{"compound": "KBa2PO", "space_group": "P4/mmm", "method": "BLYP+D3", "hole mass (harmonic mean over directions) [m_e]": 0.199}
{"compound": "ZnGaAlSeTe3", "space_group": "P1", "method": "DFT-PBEsol", "remark": "without LO-TO splitting", "highest zone-center phonon frequency [cm⁻¹]": 336}
{"compound": "ordered Hg0.8Zn0.2S", "space_group": "R3m", "method": "DFT-r2SCAN", "volume [Å³ per atom]": 25}
{"compound": "Nb2B", "space_group": "R-3m", "system": "in the Zr2B lattice", "method": "DFT (LDA)", "density of states within about 0.2 eV of the Fermi level [states/eV per atom]": 1.127}
{"compound": "CdBe4S2Se3", "space_group": "Imm2", "method": "DFT-r2SCAN", "volume [Å³ per atom]": 18}
{"compound": "AlGeSe", "space_group": "R-3m", "method": "DFT (LDA)", "calculated band gap [eV]": 0.6}
{"compound": "SrPdAu4", "space_group": "F-43m", "method": "DFT-PBEsol", "remark": "without LO-TO splitting", "highest zone-center phonon frequency [cm⁻¹]": 220}
{"compound": "Mg2Al2Te4Se", "space_group": "P-3m1", "system": "under uniaxial strain of -1% in the [1-100] direction", "method": "PET-OMAD-S+D3(BJ) (machine-learned potential)", "volume [Å³ per atom]": 26}
{"compound": "KAgZrF6", "space_group": "P312", "method": "DFT-HSE06", "calculated smallest direct gap [eV]": 5.455}
{"compound": "Al2In2NAsSb2", "space_group": "Fmm2", "method": "DFT-r2SCAN", "remark": "without LO-TO splitting", "highest zone-center phonon frequency [cm⁻¹]": 616}
{"compound": "CaPbHfZrO6", "space_group": "Cm", "method": "HSE06+BSE", "refractive index at 589 nm with excitons": 2.428}
{"compound": "wolframite-type GaTaO4", "method": "DFT-HSE06", "formation energy [eV per atom]": -2.5}